[PBEsol+D3(BJ)] monoclinic Al₈PAs₃Sb₄ (Pm, no. 6), neutral v_Al center (site 5 of 8), relative to the pure elements, supercell of 32 atoms (remark: doubtful: it includes the strain energy of another functional's geometry): formation energy = 2.5 eV
[DFT-r2SCAN] Ba4As2ClI (P2/m), neutral Cl-on-As antisite (site 1 of 2), 32-atom cell, from the pure elements: formation energy = -0.6 eV
[DFT-PBEsol] orthorhombic Rh₄CuAl₃ (Pmmm, no. 47), neutral Cu_Rh center (next to 4 Al and 4 Cu), relative to the pure elements, supercell of 32 atoms: formation energy = 0.7 eV
[PET-OMat-S (machine-learned potential)] Ge5Si7 (Pm), neutral Si vacancy (site 6 of 7), 24-atom cell, Si-rich: formation energy = 2.4 eV
[r2SCAN+rVV10] TiRu2Al (P4/mmm), neutral Ru vacancy, 32-atom cell, from the pure elements (remark: doubtful: it includes the strain energy of another functional's geometry): formation energy = 2.6 eV
[PET-OMat-S (machine-learned potential)] V2Te3 (R-3c), neutral Te interstitial, 30-atom cell, Te-rich: formation energy = 2.1 eV
[DFT-HSE06] monoclinic Sn₆Ge₇Si₃ (Pm, no. 6), neutral Ge_Si center (site 2 of 3), relative to the pure elements, supercell of 32 atoms (remark: doubtful: it includes the strain energy of another functional's geometry): formation energy = -0.1 eV
[DFT (LDA)] monoclinic CdZn₄Se₂Te₃ (Cm, no. 8), neutral v_Se center (next to 1 Cd and 3 Zn), relative to the pure elements, supercell of 30 atoms (remark: doubtful: it includes the strain energy of another functional's geometry): formation energy = 3.2 eV
[r2SCAN+rVV10] triclinic MnCl₂Br₂ (P1̄, no. 2), neutral v_Cl center, relative to the pure elements, supercell of 30 atoms (remark: doubtful: it includes the strain energy of another functional's geometry): formation energy = 1.3 eV
[DFT-HSE06] hexagonal Be₂Ru (P6₃/mmc, no. 194), neutral Ru_Be center (site 1 of 2), 36-atom cell, Be-rich growth conditions (remark: doubtful: it includes the strain energy of another functional's geometry): formation energy = 2.9 eV
[DFT-PBEsol] rhombohedral ZrMoN₂ (R3̄, no. 148), neutral v_Mo center (site 2 of 2), relative to the pure elements, supercell of 48 atoms (remark: doubtful: this method may have relaxed the cell to another structure than the given one): formation energy = 1.9 eV
[DFT-r2SCAN] orthorhombic ScHfPt (Pnma, no. 62), neutral Sc_Pt center, relative to the pure elements, supercell of 24 atoms: formation energy = 5.1 eV
[OFR2] SrCa2Au (P4/mmm), neutral Ca vacancy, 32-atom cell, from the pure elements (remark: doubtful: it includes the strain energy of another functional's geometry): formation energy = 1.4 eV
[SG4] orthorhombic Nb₂WMoSi₈ (Cmm2, no. 35), neutral v_Si center (next to 1 Mo, 1 Nb, 5 Si and 3 W), relative to the pure elements, supercell of 36 atoms (remark: doubtful: it includes the strain energy of another functional's geometry): formation energy = 3.6 eV
[DFT-r2SCAN] tetragonal CrRu₂Co (P4/mmm, no. 123), neutral Ru_Cr center, relative to the pure elements, supercell of 32 atoms (remark: doubtful): formation energy = 0.5 eV
[SevenNet-l3i5 (machine-learned potential)] tetragonal CsAgCl₂, neutral Cuᵢ center, relative to the pure elements, supercell of 32 atoms: formation energy = 1.0 eV
[DFT-HSE06] orthorhombic Ta₃Ir₅ (Cmmm, no. 65), neutral Ir_Ta center (next to 10 Ir and 2 Ta), 32-atom cell, Ir-rich growth conditions (remark: doubtful: it includes the strain energy of another functional's geometry): formation energy = -0.8 eV
[DFT-r2SCAN] Ba2GeBi5 (I4mm), neutral Ge vacancy, 32-atom cell, from the pure elements (remark: doubtful: the cells may differ in a second way, such as a distortion that only some of them made, so their differences needn't come from the stated change): formation energy = -0.5 eV
[PET-OMAD-S (machine-learned potential)] α-molybdenum diboride, neutral Cᵢ center, 24-atom cell, Mo-rich growth conditions: formation energy = 4.8 eV
[DFT-PBEsol] Mo12IrNiAl2 (Pmm2), neutral N interstitial, 32-atom cell, from the pure elements: formation energy = 0.6 eV
[DFT (LDA)] K3NaP2O6F2 (P-3m1), neutral F vacancy, 42-atom cell, from the pure elements (remark: doubtful: it includes the strain energy of another functional's geometry): formation energy = 5.7 eV
[PET-OMat-S (machine-learned potential)] CaLa6Te8 (I4/mmm), neutral Ca-on-La antisite, 30-atom cell, from the pure elements: formation energy = 0.1 eV
[DFT-PBEsol] Ti3Nb2Al2C3 (R-3m), neutral Al vacancy, 40-atom cell, from the pure elements: formation energy = 3.4 eV
[MACE-MPA-0 (machine-learned potential)] rhombohedral InGa₆P₃As₄ (R3m, no. 160), neutral v_Ga center (site 3 of 6), relative to the pure elements, supercell of 42 atoms: formation energy = 2.5 eV